Compound & Space group & System & Functional & Remark & Ionization potential [eV] \\
\hline
tetragonal Na2 Rb1 Sb1 Se4(100) slab & I-42m & - & r2SCAN meta-GGA & - & 6.00 \\
orthorhombic Cd1 Hg2 S3(100) slab & Cmc2$_{1}$ & - & r2SCAN+rVV10 & - & 5.53 \\
tetragonal Ba1 O6 Sr1 Ti2(100) slab & I4mm & - & r2SCAN meta-GGA & - & 6.30 \\
orthorhombic C2 Gd1 K1 O6(110) slab & Pmc2$_{1}$ & - & r2SCAN meta-GGA & - & 5.27 \\
CaGe4O9 & C2 & (100) surface & r2SCAN meta-GGA & - & 7.43 \\
orthorhombic As1 O2 Tl1(100) slab & Pbcm & - & r2SCAN meta-GGA & - & 5.61 \\
monoclinic Lu12 O28 P1 Sb3(30-1) slab & C2/m & - & r2SCAN meta-GGA & - & 5.87 \\
realgar (As$_{4}$S$_{4}$) & - & (10-2) surface & r2SCAN+rVV10 & - & 5.93 \\
trigonal Ga3 O14 Sb1 Si2 Sr3(10-10) slab & P321 & - & r2SCAN meta-GGA & - & 6.08 \\
cubic Ba1 In1(110) slab & Pm-3m & - & r2SCAN meta-GGA & - & 2.87 \\
monoclinic Au1 O8 Tm1 W2(010) slab & P2/c & - & r2SCAN meta-GGA & 4f levels left out & 5.83 \\
rhombohedral O12 Te1 Y6(0001) slab & R-3 & - & r2SCAN+rVV10 & - & 6.29 \\